Simulation summary

At the HSE06 level, ordered Mg₀.₆Hg₀.₄Te in R3m (at 1 GPa) (remark: without LO-TO splitting) shows an ω_max(Γ) of 280 cm-1.
According to r2SCAN, ScRhNiIn in F4̄3m has a volume of 15.9 A^3/atom.